DFT results

* BaIrAl9 [P63/mmc], (11-20) surface, ending in Al over 2 Al: DFT (r2SCAN) Al surface-atom displacement along the outward normal, referenced to the slab center -0.51 Å
* defect-spinel dialuminum trisulfide, Be at the Al position (Be_Al), Wyckoff 8e, fractional coordinates (0, 0.25, 0.2), defect formation energy minimized over allowed chemical potentials: r2SCAN with HSE06 band edges (remark: further charges may be stable) E_f(q = +1, EF = E_VBM) 1.96 eV, E_f(q = 0, EF = E_VBM) 1.02 eV, E_f(q = -1, EF = E_VBM) 1.56 eV
* Pb0.733Y0.267Te [#225], statistically disordered mixed crystal: r2SCAN+rVV10 (remark: The cell didn't keep the structure that is given, since its atoms moved up to 1.7 Å from their sites, so its values are those of a distorted form) ΔEf -0.78 eV per atom
* α-NaFeO2-type SrHfN2, (21-34) slab, SrHfN2-terminated, with SrHfN2 beneath: DFT (r2SCAN) N surface-atom displacement along the outward normal, referenced to the slab center -0.10 Å, Sr surface-atom displacement along the outward normal, referenced to the slab center 0.29 Å, Hf surface-atom displacement along the outward normal, referenced to the slab center -0.31 Å
* YSbF8 [#11], (1 0 0) slab, F-terminated, with half a layer of F and Sb beneath, from the bulk band edges: hybrid DFT (HSE06) EA 5.06 eV
* ZnCr2F12 [#2]: hybrid DFT (HSE06) calculated monolayer bandgap Eg 2.89 eV
* ordered PbZr0.2Ti0.8O3 [#35], Al at the Zr position (Al_Zr): r2SCAN with HSE06 band edges (remark: further charges may be stable) number of singly occupied orbitals in the 0 charge state 1, number of singly occupied orbitals in the -1 charge state 0.00
* phosphorus nitride imide [#19]: DFT (r2SCAN) ΔEf -0.48 eV per atom
* umangite (Cu3Se2), (1 1 0) slab, terminated by half a layer of Cu, with Cu2Se2 beneath: DFT (r2SCAN) work function φ 5.25 eV
* ordered Hf0.5Zr0.5O2 [#7], Mg–Sc defect pair (Mg_Hf–Sc_Hf), modeled as an ordered alloy: hybrid DFT (HSE06) (remark: the host may rearrange around Mg_Hf–Sc_Hf(+2); another spin is within 0.1 eV) net spin magnetic moment ms at defect charge +2 3 Bohr magnetons
* tetragonal strontium magnesium tungstate, (1 0 1) slab, terminated by half a layer of Mg, with O beneath: DFT (r2SCAN) Mg surface-atom displacement along the outward normal, referenced to the slab center -0.46 Å
* KZn4P3 [R-3m], Zn on the K site: r2SCAN with HSE06 band edges ε(+/-) − Ev 0.78 eV, Ec − ε(+/-) 0.42 eV
* Cu2HgSiTeS3 [#8], Te vacancy (V_Te), under the most favorable growth conditions for the defect: r2SCAN with HSE06 band edges E_f(q = +2, EF = E_VBM) 0.85 eV, E_f(q = 0, EF = E_VBM) 0.58 eV, E_f(q = -1, EF = E_VBM) 1.66 eV, E_f(q = -2, EF = E_VBM) 3.37 eV
* brownmillerite Sr2MnGaO5, (1 1 0) slab, terminated by half a layer of Mn, with SrO beneath: r2SCAN+U surface formation energy 1.30 J/m^2
* Sr3AlSb3 [#64], C at the Sb position (C_Sb), at (0, 0.21, 0.39), Wyckoff 8f: r2SCAN+rVV10 with HSE06 band edges ε(+/-) − Ev 0.15 eV, Ec − ε(+/-) 0.88 eV
* chalcopyrite BeGeAs2, As-on-Ge antisite defect (As_Ge): r2SCAN with HSE06 band edges emission FWHM at 300 K for hole capture in charge state 0 0.20 eV
* CuIn2AsTe2 [I-4m2], (116) surface, ending in Te over CuIn2As, from the bulk band edges: hybrid DFT (HSE06) EA 4.49 eV
* alpha-quartz silicon(IV) oxide [#154], N–N defect pair (N_O–N_O): hybrid DFT (HSE06) ε(-/2-) − Ev 4.88 eV, Ec − ε(-/2-) 2.90 eV
* ZnInGaO4 [R3m], Co on Ga's site, in the growth that favours it most: r2SCAN with HSE06 band edges formation energy ΔEf with the Fermi level at the center of the bandgap 0.84 eV
* monoclinic HfO2 [P21/c], Nb on Hf's site next to Si on Hf's site: DFT (r2SCAN) pair binding energy (energy cost of separating the pair) for (Nb_Hf-Si_Hf)^{2+} from Nb_Hf^{+} + Si_Hf^{+} 0.12 eV, pair binding energy (energy cost of separating the pair) for (Nb_Hf-Si_Hf)^{+} from Nb_Hf^{+} + Si_Hf^{0} 0.36 eV, pair binding energy (energy cost of separating the pair) for (Nb_Hf-Si_Hf)^{0} from Nb_Hf^{0} + Si_Hf^{0} 0.08 eV, pair binding energy (energy cost of separating the pair) for (Nb_Hf-Si_Hf)^{-} from Nb_Hf^{-} + Si_Hf^{0} 0.20 eV, pair binding energy (energy cost of separating the pair) for (Nb_Hf-Si_Hf)^{2-} from Nb_Hf^{-} + Si_Hf^{-} 0.01 eV
* polonium(IV) oxide [#225], Cl at the O position (Cl_O): hybrid DFT (HSE06) ε(+/0) − Ev 2.58 eV, Ec − ε(+/0) 0.00 eV
* Ba2TiS4 [#62], Ti self-interstitial (Ti_i): r2SCAN+rVV10 with HSE06 band edges (remark: From another starting structure this defect rearranged the whole cell, so a lower form exists, its energies are upper limits, and its levels may be wrong) 300 K emission peak width (FWHM) for capture of a CBM electron by the +3 charge state 0.37 eV
* TlLuSe2 [#166], (01-12) slab, Se-terminated, with TlLu beneath: r2SCAN+rVV10 Se surface-atom displacement along the outward normal, referenced to the slab center -0.02 Å
* Rb2Cu2TiS4 [P42/mcm], Co on Cu's site: r2SCAN with HSE06 band edges (remark: further charges may be stable) zero-phonon transition energy for electron capture by the q = +1 defect 1.82 eV, reorganisation energy λ for electron capture by a centre of charge +1 0.25 eV, mean phonon energy Eph for capture of an electron by the +1 charge state 31 meV, lower bound on the electron–phonon coupling strength (Huang–Rhys S) for electron capture at defect charge +1 8.2, classical nonradiative multiphonon (NMP) barrier for electron capture in charge state +1 2.41 eV, PL peak position for radiative electron capture by the +1 charge state 1.56 eV
* NiCr2Se4 [#12], (4 0 -1) slab, terminated by half a layer of Ni, with Se beneath: DFT (r2SCAN) direction-averaged surface stress (tensile positive) 0.5 N/m
* beta-potassium tetrahydridoborate, (0 0 1) slab, terminated by 2 H, with KB beneath, from the bulk band edges: hybrid DFT (HSE06) EA 0.19 eV
* Ge(Se0.9375O0.0625)2 [#122], statistically disordered mixed crystal: r2SCAN+rVV10 (remark: The cell didn't keep the structure that is given, since its atoms moved up to 0.9 Å from their sites, so its values are those of a distorted form) ΔEf -0.37 eV per atom
* beta-zinc(II) oxalate, interstitial H (H_i): r2SCAN with HSE06 band edges ε(+/-) − Ev 3.19 eV, Ec − ε(+/-) 1.99 eV
* vacancy-ordered double perovskite cesium chlorostannate, (1 1 0) slab, terminated by 2 Cl, with Cs2SnCl2 beneath: r2SCAN+rVV10 surface formation energy 0.21 J/m^2
* β-RuP4 [P-1], P vacancy, site 2i at 0.27 0.43 0.45: r2SCAN with HSE06 band edges (remark: further charges may be stable) emission FWHM at 300 K for hole capture in charge state -1 0.19 eV
* rutile TiO2 [P42/mnm], Rh on Ti's site, in the growth that favours it most: r2SCAN with HSE06 band edges (remark: further charges may be stable) formation energy ΔEf with the Fermi level at the center of the bandgap 0.22 eV
* AgInP2Se6 [P-31c], interstitial H: r2SCAN+rVV10 with HSE06 band edges ε(+/-) − Ev 0.91 eV, Ec − ε(+/-) 0.54 eV